Sc$_{3}$TlC (space group Pm$\bar{3}$m), r2SCAN structure; LAK (remark: its Fermi surface is small, so slight doping could change this greatly); product ρλ of resistivity and mean free path (constant mean free path) 304 ×10⁻¹⁶ Ω m²
isolated neutral Br–Sn diatomic system, lowest electronic state found, classical scattering by the repulsive part of the potential, by centre-of-mass energy; scalar-relativistic r2SCAN (remark: not checked against measurements); momentum-transfer cross section (at 100 eV) 4.97 Å²; momentum-transfer cross section (at 300 eV) 3.12 Å²; momentum-transfer cross section (at 1000 eV) 1.75 Å²; momentum-transfer cross section (at 3000 eV) 0.912 Å²
(CH3)2NNH2* → CH3N(CH2)NH2* + H* on Mo(110) already carrying 1.8 × 10¹⁴ CH2CHCHCH2/cm², in-plane cell area 1.12 nm²; harmonic transition-state theory on r2SCAN+rVV10//rev-vdW-DF2 (remark: the same calculation in rev-vdW-DF2 missed its lab check on clean surfaces' barriers; any barrier to entering the layer is left out; may be too fast, as any rise to the separated fragments isn't counted); log10 of the reaction probability per collision from the gas (300 °C, if the layer doesn't block it) 0.0
two H trapped at one O vacancy in amorphous In–Ga–Zn–O with an In:Ga:Zn cation ratio of 1:4:1, mean over sites; HSE06 + transition-state theory with r2SCAN prefactors (remark: a learned potential made the glass; not checked against measurements); log10 of the lowest-barrier hop's rate per second (charge 0, H moves among the metals, at 100 °C) 0.9; log10 of the lowest-barrier hop's rate per second (charge 0, H moves among the metals, at 250 °C) 4.4; log10 of the lowest-barrier hop's rate per second (charge 0, H moves among the metals, at 400 °C) 6.3